Computed values

tetragonal BaTiO3 (P4mm), Pb on Ti's site by DFT-r2SCAN (remark: the perfect host is probably unstable at 0 K) → Bader charge on Pb for defect charge state q = 0 2.19 e, Bader charge on Pb for defect charge state q = -2 1.41 e